Calculated properties

Mg2HgZn2Se5 (I-4m2) by r2SCAN+rVV10 => elastic shear modulus 20 GPa, E-modulus 53 GPa
alpha-CuAlCl$_{4}$ by r2SCAN+rVV10 => elastic shear modulus 10 GPa, E-modulus 25 GPa